Simulation summary

orthorhombic MgHgSe$_{2}$ (Pmn2$_{1}$) was studied in HSE06 hybrid DFT, where its computed E$_{g}$^dir equals 1.35 eV. orthorhombic Cu$_{2}$NiTeO$_{6}$ (I2$_{1}$2$_{1}$2$_{1}$) was studied in r2SCAN+U+rVV10, where its magnetic moment equals 0.1 μ_B/atom. Within r2SCAN+U, monoclinic CaCrF$_{5}$ (C2/c) is found to have a magnetic moment of 0.0 μ_B/atom. Within G₀W₀@HSE06, monoclinic CaVSi$_{2}$O$_{6}$ (C2/c) is found to have a minimum spin-conserving direct band gap (HSE06+G0W0) of 4.48 eV, a spin splitting of the conduction band edge (HSE06+G0W0) of 0.00 eV, a G0W0 quasiparticle band gap with an HSE06 starting point of 4.47 eV and a VBM spin splitting (G0W0, HSE06 starting point) of 0.00 eV. Within r2SCAN meta-GGA, orthorhombic CrFeP (Pnma) is found to have a magnetic moment of 0.0 μ_B/atom. Within r2SCAN meta-GGA, tetragonal IrGa$_{3}$ (P4$_{2}$/mnm) is found to have an average volume per atom of 18 A^3/atom. monoclinic rubidium tetratitanate (Rb$_{2}$Ti$_{4}$O$_{9}$) (C2/m) was studied in r2SCAN+U, where its modulus of rigidity (G) equals 37 GPa and its modulus of elasticity in tension equals 95 GPa. cubic perovskite BaMoO$_{3}$ (Pm$\bar{3}$m) was studied in r2SCAN meta-GGA, where its modulus of rigidity (G) equals 96 GPa and its modulus of elasticity in tension equals 245 GPa. In experiments on it, the shear modulus is 94 GPa (cubic perovskite). Within r2SCAN+rVV10, monoclinic In$_{5}$Te (Cm) is found to have a magnetic moment of 0.0 μ_B/atom. rhombohedral RbScS$_{2}$(10$\bar{1}$4) (R$\bar{3}$m) was studied in r2SCAN meta-GGA, where its surface energy equals 0.3 J/m2. HfTaB2 (Amm2) was studied in r2SCAN meta-GGA, where its computed band gap equals 0.0 eV. KGeON (Pca21) was studied in AFQMC on cohesion (against r2SCAN), where its change in cohesive energy on going from DFT to auxiliary-field QMC equals 0.05 eV per atom. Within r2SCAN meta-GGA, orthorhombic Zr$_{2}$ZnIn$_{3}$(130) (Cmmm) is found to have a workfunction of 4.3 eV. Within r2SCAN+U, monoclinic vanadium(III) oxide is found to have an E$_{form}$ of -2.5 eV per atom. In experiments on V2O3 (R-3c), the formation enthalpy is -290 kcal/mol (298 K). Within the RPA on formation and cohesion (on r2SCAN's orbitals), Ca3AsN (Pm-3m) (remark: from grey As) is found to have a RPA formation energy of -1.18 eV per atom. CdI2-type magnesium iodide was studied in AFQMC on cohesion (with the RPA's size correction), where its cohesive energy from auxiliary-field quantum Monte Carlo equals 2.741 eV per atom and its fraction of the cohesive energy due to electron correlation equals 36 %. In the lab, it shows a cohesive energy of 2.52 eV per atom (heats of formation). Ba6ZrO8 (Fm-3m) was studied in GW (G₀W₀@r2SCAN), where its computed band gap equals 4.4 eV. Within r2SCAN meta-GGA, rhombohedral Sc$_{3}$MnNi$_{8}$ (R3m) is found to have a density ρ of 6.99 g/cm³, an energy relative to the most stable decomposition products of 0 meV atom⁻¹, an atomization energy per atom of 4.81 eV per atom and a density of states at the Fermi level of 0.61 per eV per atom. monoclinic MnGa$_{6}$ (P2$_{1}$/m) was studied in r2SCAN meta-GGA, where its density ρ equals 6.41 g/cm³, its energy relative to the most stable decomposition products equals 104 meV atom⁻¹, its atomization energy per atom equals 2.89 eV per atom and its density of states at the Fermi level equals 0.38 per eV per atom. Within HSE06 hybrid DFT, hexagonal Ca$_{4}$H$_{6}$O (P6$_{3}$mc) is found to have an E$_{form}$ of -1.0 eV per atom. Within r2SCAN meta-GGA, ScMn6Ge6 (P6/mmm) is found to have a compression modulus of 139 GPa. orthorhombic TiSn$_{7}$O$_{16}$ (Immm) was studied in AMSET (on r2SCAN's bands), where its electron mobility μ$_{n}$ in the solar cell equals 219.1 cm2/V·s and its hole mobility in the cell equals 15.9 cm2/V·s. KTi3Bi5 (P6/mmm) was studied in r2SCAN+rVV10, where its modulus of rigidity (G) equals 10 GPa and its modulus of elasticity in tension equals 28 GPa. Within HSE06 hybrid DFT, trigonal ZrTeSe (P3m1) is found to have a computed band gap of 0.2 eV.